First-principles data

Q: What does MEAM (force field) give for B2 NiMn (space group Pm-3m) (+1.6% uniaxial strain along [110], other dimensions held)?
A: The lowest zone-centre optic mode frequency (negative when imaginary) is 296.5 1/cm.

Q: What does CHGNet 0.3.0 (machine-learned potential) give for ordered PbSe0.5Te0.5 (space group No. 166) (under biaxial strain of -1.5% in the (0001) plane)?
A: The lowest zone-centre optic mode frequency (negative when imaginary) is 11.93 1/cm.

Task: estimate the rVV10 result for S4 Se2 Sn2 Zr1 (space group No. 156) (3 GPa).
Answer: lowest zone-centre optic mode frequency (negative when imaginary) 30.22 1/cm

Q: What does HSE12 give for A15 Mo3Ir (+1% [111] uniaxial strain)?
A: The lowest zone-centre optic mode frequency (negative when imaginary) is 66.89 1/cm.

Q: What does PET-OMat-S (machine-learned potential) give for Al3 Ga3 P2 Sb4 (space group No. 156) (+0.75% [11-20] uniaxial strain)?
A: The lowest zone-centre optic mode frequency (negative when imaginary) is 29.98 1/cm.

Task: estimate the HSE06+D3(BJ) result for ordered In0.75Ga0.25S (space group No. 160).
Answer: lowest zone-centre optic mode frequency (negative when imaginary) 25.15 1/cm

Task: estimate the DFT-PBEsol result for ilmenite-type ZnTiO3 (space group No. 148).
Answer: lowest zone-centre optic mode frequency (negative when imaginary) 135.1 1/cm

Task: estimate the DFT-PBEsol result for La1 O4 Ta1 (space group No. 88) (under biaxial strain of +3.6% in the (001) plane).
Answer: lowest zone-centre optic mode frequency (negative when imaginary) 78.59 1/cm

Task: estimate the GFN1-xTB (tight binding) result for Cu8 Rh1 (space group No. 139).
Answer: lowest zone-centre optic mode frequency (negative when imaginary) 86.58 1/cm

Q: What does DFT-PBEsol give for ordered Cd0.5Hg0.5S0.25Se0.25Te0.5 (space group No. 35)?
A: The lowest zone-centre optic mode frequency (negative when imaginary) is 18.39 1/cm.

Task: estimate the DFT-r2SCAN result for Pt3 Si3 Ti2 Zr1 (space group No. 156).
Answer: lowest zone-centre optic mode frequency (negative when imaginary) 75.58 1/cm, mean high-frequency relative permittivity 15.97 and static refractive index n(0) averaged over directions 3.996

Q: What does DFT-HSE06 give for Ir1 Pt4 (space group No. 87) (-1% [110] uniaxial strain)?
A: The lowest zone-centre optic mode frequency (negative when imaginary) is 84.08 1/cm.

Task: estimate the DFT-r2SCAN result for BaCaF4 (space group Cmcm).
Answer: lowest zone-centre optic mode frequency (negative when imaginary) -97.02 1/cm, mean high-frequency relative permittivity 2.119 and static refractive index n(0) averaged over directions 1.456

Task: estimate the r2SCAN+D3(BJ) result for CuC2NH2Br (space group No. 2) (under biaxial strain of -1.2% in the (010) plane).
Answer: lowest zone-centre optic mode frequency (negative when imaginary) 45.25 1/cm

Q: What does DFT-r2SCAN give for Cu3 Rh2 (space group No. 139) (8 GPa)?
A: The lowest zone-centre optic mode frequency (negative when imaginary) is 106.4 1/cm.

Task: estimate the DFT-PBEsol result for Ag1 As1 Cu2 Te4 (space group No. 121) (under biaxial strain of +0.8% in the (001) plane).
Answer: lowest zone-centre optic mode frequency (negative when imaginary) 36.38 1/cm

Q: What does DFT (LDA) give for SiO2 (space group Ibam) (at 6 GPa)?
A: The lowest zone-centre optic mode frequency (negative when imaginary) is 208.9 1/cm.

Task: estimate the DFT-HSE06 result for Hf3 O8 Sn1 (space group No. 215).
Answer: lowest zone-centre optic mode frequency (negative when imaginary) 112.7 1/cm

Task: estimate the DFT-r2SCAN result for ordered In0.2Al0.8Sb0.2As0.8 (space group No. 160) (under biaxial strain of +1% in the (11-20) plane).
Answer: lowest zone-centre optic mode frequency (negative when imaginary) 40.07 1/cm

Task: estimate the MACE-MPA-0 (machine-learned potential) result for Hg1 I2 O2 Sn1 Sr1 (space group No. 8).
Answer: lowest zone-centre optic mode frequency (negative when imaginary) 41.40 1/cm

Task: estimate the GFN1-xTB (tight binding) result for ordered Ga0.2In0.8As0.6P0.4 (space group No. 160).
Answer: lowest zone-centre optic mode frequency (negative when imaginary) 15.91 1/cm

Task: estimate the PET-OMat-S (machine-learned potential) result for ordered ZrTa0.5Nb0.5Ge (space group No. 71) (under biaxial strain of +3% in the (001) plane).
Answer: lowest zone-centre optic mode frequency (negative when imaginary) 98.36 1/cm

Task: estimate the DFT-r2SCAN result for Pd1 Rh1 Sc2 (space group No. 123).
Answer: lowest zone-centre optic mode frequency (negative when imaginary) 100.1 1/cm

Q: What does DFT-r2SCAN give for Ag1 O4 Sb1 Zn1 (space group No. 82)?
A: The lowest zone-centre optic mode frequency (negative when imaginary) is 53.65 1/cm.